Calculated properties

At the r2SCAN+rVV10 level, the interface between Pt3Sn(111) and Hf-terminated SrHfO3(010) (orthorhombic perovskite type) shows a separation between the metal and substrate slabs of 2.27 Å.